Calculated properties

## RuAl(110), terrace coverage 9.0 F/nm², etch step *AlF2 + *F → AlF3(g) (the Al is an adatom, and takes F from the terrace), 1.00 nm² cell
r2SCAN+rVV10 results
remark: other bonds change too; r2SCAN+rVV10's magnetism here may be an artefact
Bader charge of the reacting Ru atom at the transition state: -1.59 e
Bader charge of the reacting F atom at the transition state: -0.87 e

## InGaZnO4 [P2/m], vacancy of Zn, Ga and Zn ordered in rows, charge -1, spin 1/2, about Cs symmetry, nucleus: Ga with 5 O at 1.85 to 2.18 Å, 4.46 Å from the atom with the most spin, mean of 2 alike
HSE results
remark: this charge is never the stable one; the isotropic part lacks core polarization
principal ⁶⁹Ga hyperfine value (smallest in size): -5.68 MHz
principal ⁶⁹Ga hyperfine value (middle in size): -6.76 MHz
principal ⁶⁹Ga hyperfine value (largest in size): -6.97 MHz

## isolated neutral He–Ne diatomic system, lowest electronic state found, classical scattering by the repulsive part of the potential, by centre-of-mass energy
scalar-relativistic MP2 results
remark: the same calculation in r2SCAN missed its lab check on noble gases' repulsion below 80 eV
momentum-transfer cross section (at 100 eV): 0.807 Å²
momentum-transfer cross section (at 300 eV): 0.312 Å²
momentum-transfer cross section (at 1000 eV): 0.101 Å²
momentum-transfer cross section (at 3000 eV): 0.0279 Å²

## Ti adatom on a freestanding 1T-phase ZrSe₂ monolayer
rev-vdW-DF2 results
remark: such values missed their lab check
transition level above valence band (+2/+1): 0.04 eV
transition level below conduction band (+2/+1): 0.41 eV
transition level relative to the vacuum level (+2/+1): -5.72 eV
transition level above valence band (+1/0): 0.23 eV
transition level below conduction band (+1/0): 0.23 eV
transition level relative to the vacuum level (+1/0): -5.53 eV

## gas-phase reaction Li(mmp) → Li + mmp, mmp: 1-methoxy-2-methyl-2-propoxo
ωB97M(2)//PBE0-D3(BJ) results
remark: not checked against measurements
bond dissociation enthalpy at 298 K: 415.3 kJ/mol

## HfO₂ (amorphous, 6.7 surface F per nm²), inhibitor layer of butanethiol (bound by BuSH + F* → C4H9S* + HF), 1.19 nm² cell
optB88-vdW//r2SCAN+rVV10 results
remark: r2SCAN+rVV10 missed its lab check on layers' densities and losses; one patch of a glass that a learned potential made; sensitive to the site; the full layer is unfavourable at 200 °C and 100 Pa; the slab has a lower form; this layer may not form
saturation coverage (until sites run out or further molecules gain over 0.8 eV less than the first): 4.2 molecules per nm²

## Mg2Rh [I4/mmm], averaged over orientations, single crystal with fully diffuse surfaces
PBEsol + a Boltzmann size-effect model results
remark: not checked against measurements; its bulk resistivity comes from a calculation that missed its lab check
thin-film resistivity at 295 K (5 nm thick): 18.0 μΩ cm
thin-film resistivity at 295 K (10 nm thick): 12.5 μΩ cm
thin-film resistivity at 295 K (20 nm thick): 9.47 μΩ cm
thin-film resistivity at 295 K (50 nm thick): 7.50 μΩ cm

## splitting of chemisorbed SiHN(CH₃)₂ into adsorbed SiN(CH₃)₂ and a hydrogen adatom on Si-terminated MoSi₂(112) with the tetragonal structure
harmonic transition-state theory on r2SCAN+rVV10//rev-vdW-DF2 results
remark: the same calculation in rev-vdW-DF2 missed its lab check on barriers; a lower path, on which other bonds change too, may exist; the barrier may be too low, as DFT didn't follow the whole path
log10 of the backward rate constant in s⁻¹ (300 °C, per site at unit coverages): 7.1

## gas-phase dissociative electron attachment e⁻ + AsH2(OtBu) → AsH(OtBu) + H⁻
B2GP-PLYP-D3(BJ)//ωB97X-D3(BJ) results
remark: not checked against measurements
thermochemical threshold energy at 0 K: 2.30 eV

## Zr [P6₃/mmc, No. 194], Siᵢ migration
PBEsol on r2SCAN geometries results
remark: not checked against measurements
solution energy at the highest saddle (against bulk Si): 0.63 eV

## amorphous SiO2 with 4.1 OH per nm², reaction O-H* + O-Mo(NtBu)2(NMe2)* → (O)2Mo(NtBu)2* + HNMe2 (later ligand exchange; following O-H* + Mo(NtBu)2(NMe2)2 → O-Mo(NtBu)2(NMe2)* + HNMe2; the grafted Mo is bonded to one O of the surface), 1.45 nm² cell
r2SCAN+rVV10 results
remark: may be largely strain; one patch of a glass that a learned potential made
length of the new Mo-O bond in the product: 1.97 Å

## the reaction RhCp(CO)* → Rh(CO)* + (Cp)* on Al/Rh-terminated RhAl(110)
r2SCAN+rVV10//rev-vdW-DF2 results
remark: the same calculation in rev-vdW-DF2 missed its lab check
activation barrier from the adsorbed reactant: 0.94 eV

## Si, interstitial Mn atom, net spin 4 μB at charge +1 and 3 μB at charge 0
HSE06 + one-dimensional multiphonon theory results
remark: the carrier changes its orbital on the way; from an extrapolated curve; near or past the s-wave limit, so it only shows fast capture; such values missed their lab check badly, and real capture can be far faster
direct multiphonon capture cross-section at 300 K (electron capture at charge +1): 1.8e-13 cm²
direct multiphonon capture cross-section at 150 K (electron capture at charge +1): 1.9e-13 cm²
direct multiphonon capture cross-section at 450 K (electron capture at charge +1): 1.6e-13 cm²
direct multiphonon capture coefficient at 300 K (electron capture at charge +1): 3.6e-06 cm³/s
activation energy of the capture cross-section near 300 K (electron capture at charge +1): 0.00 eV

## gaseous AlH(nBu), name: butylhydridoaluminium
B2GP-PLYP-D3(BJ)//ωB97X-D3(BJ) results
remark: not checked against measurements
vertical ionization energy: 6.94 eV
vertical electron affinity: 0.43 eV
adiabatic electron affinity: 0.87 eV
anion vertical detachment energy: 1.15 eV

## reaction 1/2 [RuF5]2(g) + 9/8 Si2H6(g) → RuSi(s) + 5/4 SiF4(g) + 27/8 H2(g)
ωB97M-V with measured sublimation enthalpies and rev-vdW-DF2's formation energy of the solid results
remark: this method missed its lab check
reaction enthalpy at 298 K: -13.11 eV

## clean W(110), surface W atom (bonded to 10 W, and to O of the adsorbate; 0.1 Å above the adsorbate-free surface's top heavy atom) beside intact adsorbed EtOH, coverage 0.88 per nm²
RPBE ΔSCF on r2SCAN+rVV10 geometries results
remark: its lab check passed, but had no case like this
core-level W 4f7/2 binding energy (from the Fermi level, calibrated to one measured line): 31.44 eV
core-level W 4f7/2 binding-energy shift (relative to the substrate's own line): 0.05 eV

## second intermediate in the cleavage of the Si–Ge bond of the SiGe cluster model Si(GeH₃)(OH)₂-GeH₃ by OH⁻ in aqueous solution, 3 further explicit waters, etchant at 1 mol/L, associative path; at this point: with the bond broken and a new group on the center
ωB97M-V/SMD//B3LYP-D4 results
intrinsic atomic orbital charge on the central Si: 1.59 e
intrinsic atomic orbital charge on the leaving Ge: -0.38 e

## an O vacancy near the interface of amorphous HfO2 on amorphous In3GaZn2O8, 0.1 Å into the amorphous HfO2 from interface 1, total charge +1, reaction: H in the O vacancy → the vacancy + H on a nearby anion
HSE results
remark: one path at one site in one model; not checked against measurements
forward barrier: 1.36 eV

## nitrogen diffusion from below toward the Mo(111) surface, 1.9 N atoms/nm², from its most stable site up to 2.15 Å deep to that on the surface
RPBE on rescaled rev-vdW-DF2 geometries results
overall barrier (without zero-point energy): 1.32 eV

## gas-phase dissociative electron attachment e⁻ + ZrCpH3 → ZrCpH2 + H⁻
B2GP-PLYP-D3(BJ)//ωB97X-D3(BJ) results
remark: not checked against measurements
thermochemical threshold energy at 0 K: 2.53 eV

## adsorbed C atom on the Si-terminated CoSi₂(111) surface precovered with 3.6 CO/nm², 1.12 nm² cell
rev-vdW-DF2 results
net Bader charge on the adsorbate: -1.66 e
work function change on adsorption: 0.05 eV
highest harmonic wavenumber of the adsorbate: 719 cm-1

## gas-phase dissociation RhCp(CNMe)⁻ → Rh(CNMe) + Cp⁻, CNMe: methyl isocyanide
ωB97M-V//ωB97X-D3(BJ) results
remark: not checked against measurements
dissociation energy at 0 K: 2.15 eV

## polar Pca2₁ HfO₂ containing Yb on 12.5% of cation sites together with compensating O-site vacancies on 3.12% of O sites, stress-free, one quasi-random Hf28Yb4O62 cell
LDA results
mean static permittivity (at fixed strain): 22.7
static permittivity along the long axis a (at fixed strain): 19.5
static permittivity along b (at fixed strain): 22.8
static permittivity along the polar axis c (at fixed strain): 25.6

## the reaction Al(N(CH3)2)(hfac)* → Al(hfac)* + N(CH3)2* on Al-terminated θ-CuAl2(001), hfac: hexafluoroacetylacetonate
rev-vdW-DF2 results
remark: this method missed its lab check; the barrier may be far too high, as the path may not begin at the reactant's lowest pose
activation barrier from the adsorbed reactant: 1.33 eV

## reaction Me-amd* → CH3NC(CH3)NCH2* + H* on Ni(111), Me-amd: N,N'-dimethylacetamidinate
r2SCAN+rVV10//rev-vdW-DF2 results
remark: the same calculation in rev-vdW-DF2 missed its lab check
activation barrier from the adsorbed reactant: 0.64 eV

## polar Pca2₁ Hf₀.₅Zr₀.₅O₂ containing Sr on 6.25% of cation sites together with compensating O-site vacancies on 3.12% of O sites, (111) film at -2% biaxial strain, one quasi-random Hf15Zr15Sr2O62 cell
r2SCAN+rVV10 results
effective coordination number of Sr: 6.5
mean bond length of Sr: 2.449 Å
effective coordination number of Hf: 6.6
mean bond length of Hf: 2.113 Å
effective coordination number of Zr: 6.4
mean bond length of Zr: 2.124 Å

## initially bare bixbyite Y₂O₃(111) surface at an adsorbed HF coverage of 1.5 nm⁻², reaction HF(g) → HF(surface, split or whole), 1.94 nm² cell
r2SCAN+rVV10 results
remark: not checked against measurements
mean reaction energy (from zero up to this coverage): -2.98 eV
mean reaction energy (from 0.5 per nm² up to this coverage): -2.93 eV

## reaction Ru(chd)(CO)3* → Ru(chd)(CO)2* + CO* on Ru(0001) precovered with 7.5 NH per nm², 1.59 nm² cell, chd: 1,3-cyclohexadiene
harmonic transition-state theory on optB88-vdW//rev-vdW-DF2 results
remark: the same calculation in rev-vdW-DF2 missed its lab check on clean surfaces' barriers; may be too fast, as any rise to the separated fragments isn't counted
log10 of the forward rate constant in s⁻¹ (200 °C): 12.7
log10 of the forward rate constant in s⁻¹ (300 °C): 12.7
log10 of the forward rate constant in s⁻¹ (400 °C): 12.7
log10 of the reaction probability per collision from the gas (300 °C, if the layer doesn't block it): 0.0

## SiH₄ adsorbed on the hydrogen-terminated Si₀.₅Ge₀.₅(100) surface with a (2×1) dimer reconstruction and a single H on each dimer atom, coverage 0.82 per nm², intact
rev-vdW-DF2//r2SCAN+rVV10 results
remark: not checked against measurements; one random arrangement of the alloy
adsorption energy (negative if bound): -0.20 eV

## gas-phase dissociative ionization e⁻ + ZnMe(CH2Ph) → Zn(CH2Ph)⁺ + CH3 + 2 e⁻
PBE0-D3(BJ)//ωB97X-D3(BJ) results
remark: not checked against measurements
thermochemical threshold energy at 0 K: 9.62 eV

## bare TiN(100), reaction Ru(chd)(CO)3 → C9H7O3Ru* + H* (by C-H scission, on the surface's metal atoms; Ru(chd)(CO)3 = tricarbonyl(1,3-cyclohexadiene)ruthenium) at a full inhibitor layer of butanal (bound by butanal → C4H7O* + ½ H2; 5.6 per nm²), less one molecule per cell,, 1.78 nm² cell, gas at 10 Pa
transition-state theory on r2SCAN+rVV10 results
remark: not checked against measurements; a product has no bond to the surface, and might desorb; assumes that the H is carried off; its electronic state is in doubt; with estimated vibrations
log10 of the net rate per site in s⁻¹, ignoring competing reactions (150 °C): -19.8
log10 of the net rate per site in s⁻¹, ignoring competing reactions (250 °C): -16.4
log10 of the net rate per site in s⁻¹, ignoring competing reactions (350 °C): -14.0

## aqueous Si–O cleavage intermediate of Si(OH)₃-OSi(OH)F₂ (cluster model for SiO₂) with OH⁻ as the attacking species, 3 further explicit waters, etchant at 1 mol/L, associative path; at this point: adduct
B3LYP-D4/C-PCM results
Si-O distance (bond to the leaving group): 1.786 Å